Simulation summary

Q: What does LDA+U give for low-temperature 2H-BaMnO3?
A: The net magnetic moment μ is 0.60 μB/atom.

Q: What does DFT (PBE) give for R-phase BiFeO3 (under 7.5 GPa)?
A: The net magnetic moment μ is 0.00 μB/atom.
As measured, BiFeO3 (perovskite) has a saturation moment per atom of 0.01 μB (in a saturating field, 5 K, weak ferromagnetism of canted antiferromagnet, epitaxial film, SQUID magnetometry).

Task: estimate the LAK result for Mn3SSe2 [C2/m] ((010) plane strained biaxially by +4.5%).
Answer: net magnetic moment μ 0.00 μB/atom

Task: estimate the rVV10 result for FePS3 [C2/m].
Answer: net magnetic moment μ 0.78 μB/atom

Q: What does PBE+U give for Co2SO6 [P42/mnm]?
A: The net magnetic moment μ is 0.00 μB/atom.

Q: What does DFT (PBE) give for Co2Pt3Ni3 [Pmmm]?
A: The net magnetic moment μ is 0.87 μB/atom.

Q: What does DFT (PBE) give for V2OsB2 [P4/mnc]?
A: The net magnetic moment μ is 0.00 μB/atom.

Q: What does DFT-LDA give for a free-standing 2D crystal of TiVSe2Te2?
A: The net magnetic moment μ is 0.15 μB/atom.

Q: What does DFT (PBE) give for Co5Cu [P-3m1]?
A: The net magnetic moment μ is 1.36 μB/atom.

Q: What does HSEsol give for PrH3O3 [P63/m]?
A: The net magnetic moment μ is 0.29 μB/atom.

Q: What does DFT-LDA give for B2 MnNi [Pm-3m]?
A: The net magnetic moment μ is 2.06 μB/atom.

Task: estimate the r2SCAN meta-GGA result for Mn2Co4GaSn [R-3m].
Answer: net magnetic moment μ 1.20 μB/atom